Calculated properties

KTi2Cl7 [P21/m] | r2SCAN+U+rVV10 | energy above hull: 2 meV/atom | density: 2.55 g/cm³
Mo3Al2Ge4 [C2] | r²SCAN | volume: 14.9 Å³ per atom
Ba2CaUO6 [C2/m] | r²SCAN | mean Bader basin volume (Ba): 24.0 Å³ | mean Bader basin volume (Ca): 11.4 Å³ | mean Bader basin volume (U): 13.8 Å³ | mean Bader basin volume (O): 15.1 Å³
Cr-Fe-Rh compound CrFeRh2 [I-4m2, #119] | r²SCAN | net moment: 0.24 μB per atom
rubidium potassium rhenium bromide (RbKReBr6) [P-31c, #163] | r2SCAN+rVV10 | sizes of spin moments (with spin-orbit coupling, Re): 1.92 μB
lithium indium bromide (LiIn2Br3) [Pnma, #62] | r2SCAN+rVV10 | mean Bader basin volume (Li): 3.7 Å³ | mean Bader basin volume (In): 30.9 Å³ | mean Bader basin volume (Br): 38.5 Å³
cesium sodium silver iodide (CsNaAg2I4) [I222, #23] | r2SCAN+rVV10 shifted to the HSE06 gap | refractive index at long wavelengths: 1.95 | electronic permittivity: 3.79 | refractive index at 589 nm: 2.02 | birefringence at long wavelengths: 0.125 | birefringence at 589 nm: 0.140 | Abbe number: 17
praseodymium nickel germanide (Pr2Ni3Ge5) [Ibam, #72] | r²SCAN | permittivity at 633 nm (ε1): 1.7 | permittivity at 633 nm (ε2): 20
Ca-La-Sn compound CaLaSn2 [Amm2, #38] | r²SCAN | bulk modulus: 51 GPa
BaYbSi4N7 [P6_3mc, #186] | r²SCAN | net moment: 0.08 μB per atom
thulium osmium germanide (Tm4Os7Ge6) [Im-3m, #229] | r²SCAN | plasma frequency: 2.52 eV | rms Fermi velocity: 2.04 ×10⁵ m/s | resistivity times mean free path: 18.1 ×10⁻¹⁶ Ω m² | spin polarisation of current: 0.0 %
C12H12N2S2 [P21] | r2SCAN+rVV10 | electron density of states mass: 7.8 m_e | effective density of conduction states at 300 K: 5.5e+20 per cm³ | distance to the next conduction band: 0.00 eV | hole mass: 4.0 m_e | hole density of states mass: 3.9 m_e | effective density of valence states at 300 K: 1.9e+20 per cm³
potassium sodium thallium chloride (K2NaTlCl6) [P2_1/c, #14] | r2SCAN + spin-orbit coupling | valence spin splitting: 0.00 meV | valence spin splitting coefficient α: 0.00 eV Å | conduction spin splitting: 0.00 meV | conduction spin splitting coefficient α: 0.00 eV Å
Sr2AgF6 [Cmce] | r²SCAN | Curie Weiss temperature: 1.8 K
calcium aluminum tungsten oxide (Ca2AlWO6) [P2_1/c, #14] | r2SCAN+U | mean electron mass: 2.10 electron masses
yttrium magnesium antimonide (YMg2Sb2) [P-3m1, #164] | r2SCAN+rVV10 | plasma frequency: 3.64 eV | rms Fermi velocity: 6.23 ×10⁵ m/s | resistivity times mean free path: 23.8 ×10⁻¹⁶ Ω m² | lowest plasma frequency: 0.82 eV | highest plasma frequency: 4.43 eV | resistivity times mean free path along best axis: 16.2 ×10⁻¹⁶ Ω m²
K2Mg(SeO3)2 [R-3m, #166] | HSE | calculated band gap: 6.08 eV
SrAlB3O7 [Cmme, #67] | r²SCAN | shear modulus: 136 GPa | Young's modulus: 332 GPa | Poisson ratio: 0.22 | density: 4.07 g/cm³ | hydrostatic bulk modulus: 197 GPa | universal anisotropy index: 0.15
Mg-Rh-Au compound Mg3Rh2Au [Cmmm, #65] | r²SCAN | interband ε2 (0.5 eV): 44 | interband ε2 (0.75 eV): 39 | interband ε2 (1 eV): 38 | interband ε2 (1.25 eV): 31 | interband ε2 (1.5 eV): 26 | interband ε2 (2 eV): 17
Co12In4C3 [P4/mmm] | r²SCAN | energy of formation: 0.12 eV per atom
Th-Pd compound ThPd [Pnma, #62] | r²SCAN | nearest neighbours (Pd–Pd): 2.96 Å | nearest neighbours (Th–Pd): 3.03 Å
Sc-Cr-Rh compound ScCrRh2 [P4/mmm, #123] | r²SCAN | log moment slope with log volume: 0.50 | hydrostatic bulk modulus: 164 GPa
K2TlBr3 [Immm] | r2SCAN shifted to the HSE06 gap + spin-orbit coupling | refractive index at long wavelengths: 1.83 | electronic permittivity: 3.35 | refractive index at 589 nm: 1.89 | birefringence at long wavelengths: 0.051 | birefringence at 589 nm: 0.075 | Abbe number: 18
rubidium copper bromide (Rb3Cu2Br7) [Ccce, #68] | r2SCAN+U+rVV10 | volume: 30.5 Å³ per atom